{"compound": "a-InGaZnO4 (cooling rate 3 K/ps)", "system": "H atom (neighbours Zn at 1.66 Å (which has 3 O), Zn at 1.69 Å (3 O); nearest O at 2.65 and 2.87 Å) at an O vacancy holding one H (charge +1; as H on metal; the missing O was bonded to 2 Ga and 2 Zn; nearest metals Zn at 1.6 Å, Zn at 2.2 Å, Ga at 2.3 Å, Ga at 2.6 Å and Ga at 3.5 Å)", "method": "HSE06 on r²SCAN geometries", "remark": "such values missed their lab check, which had only other elements; a learned potential made the glass", "quadrupolar coupling C_Q(²H) [MHz]": 0.050, "quadrupolar asymmetry parameter ηQ": 0.87}
{"compound": "H3O⁺-mediated acid hydrolysis of SiH3-F at the silicon–fluorine bond in aqueous media", "system": "3 further explicit waters, etchant at 1 mol/L, associative path", "method": "B3LYP-D4/C-PCM", "remark": "this method missed its lab check; probably too high, as the hydronium must stay beside the bond", "Gibbs free energy rise ΔG (25 °C, between the two barrier-defining points of ωB97M-V) [kJ mol⁻¹]": 73.0}
{"compound": "TiSi", "space_group": "Pnma", "system": "O migration by the interstitial mechanism", "method": "RPBE on rescaled r²SCAN geometries", "remark": "not checked against measurements", "Em along [010] (no ZPE) [eV]": 0.62, "activation energy for migration parallel to [010] including r2SCAN zero-point energy [eV]": 0.60}
{"compound": "amorphous indium gallium zinc oxide with an atomic ratio of In:Ga:Zn = 2:1:2", "system": "O atom (bonded to 1 In and 2 Zn; 3.38 Å from the defect) at an O vacancy (charge +2; the missing O was bonded to 1 In and 3 Zn; nearest metals Zn at 1.8 Å, Zn at 2.7 Å, In at 3.1 Å, Zn at 3.5 Å and Ga at 3.6 Å)", "method": "LAK on r²SCAN geometries", "remark": "such values missed their lab check; a learned potential made the glass; includes a lasting rearrangement of the glass", "¹⁷O quadrupolar coupling constant C_Q [MHz]": 3.50}
{"compound": "MoNF(ad) → MoF(ad) + N(ad) on β-Mo2N(001) (Mo/N-terminated)", "method": "RPBE//rev-vdW-DF2", "remark": "the surface itself rearranges", "activation energy from the adsorbed reactant [eV]": 0.88}
{"compound": "Si(100)-(2×1), with one OH and one H on each dimer, and every OH on the same side of the row", "system": "C atom (in C8H25N4Zr; bonded to 3 H and N; one of 8 alike) of reacted Zr(NMe2)4 (turned into C8H25N4Zr (with H from the slab, on O)), coverage 0.85 per nm²", "method": "r²SCAN ΔSCF on r²SCAN+rVV10 geometries", "remark": "its lab check passed, but had no case like this; other products may be lower", "C 1s XPS peak position on a binding-energy scale zeroed at the adsorbate-free surface's vacuum level and calibrated with one measured line [eV]": 290.14}
{"compound": "SiO2/4H-SiC structure (polar faces) after nitridation", "system": "mean line of the regular Si atoms inside the amorphous SiO2 in a stack", "method": "r²SCAN ΔSCF on HSE06 geometries", "remark": "one small model of the interface; the frozen core made Si's shifts 12% too large in test molecules; includes this model's interface dipole", "ΔEB(Si 2p) referenced to the average line position inside the 4H-SiC layer [eV]": 2.72}
{"compound": "reaction BH3* + F* → BH2* + HF* on the Ir(111) surface", "method": "rev-vdW-DF2", "remark": "this method missed its lab check", "activation barrier from reactants adsorbed at infinite separation [eV]": 0.49}
{"compound": "loss of one H atom from adsorbed CH3C(CH3)CH3 to the Ru(10-11) surface, leaving CH3C(CH2)CH3* and H*", "method": "rev-vdW-DF2", "breaking C-H bond distance at the TS [Å]": 1.42, "TS imaginary mode frequency with a frozen slab (absolute value) [cm⁻¹]": 604, "q_Bader(ads) at the TS [e]": -0.11, "E_ZPE(TS) − E_ZPE(IS) [eV]": -0.11}
{"compound": "an isolated pair of neutral Be and Mn atoms", "system": "lowest electronic state found, relative to the separate atoms", "method": "scalar-relativistic MP2", "remark": "not checked against measurements", "E_int at R = 0.35 Å [eV]": 616.4, "E_int at R = 0.4 Å [eV]": 437.8, "E_int at R = 0.45 Å [eV]": 321.9, "E_int at R = 0.5 Å [eV]": 242.5, "E_int at R = 0.6 Å [eV]": 141.1, "E_int at R = 0.7 Å [eV]": 81.76}
{"compound": "CH3N(CH2)NH2 on the (111) surface of rhodium", "method": "rev-vdW-DF2", "net charge of the adsorbed species by Bader analysis [e]": 0.06, "work function shift on adsorption at 1 adsorbate per 1.01 nm² [eV]": -1.51, "highest harmonic wavenumber of the adsorbate [cm⁻¹]": 3326}
{"compound": "Ag", "space_group": "Fm-3m", "system": "interstitial C at the intrinsic stacking fault on (111)", "method": "r²SCAN (VASP)", "remark": "not checked against measurements", "segregation energy at the lowest-energy site in the fault (negative = bound) [eV]": -0.181}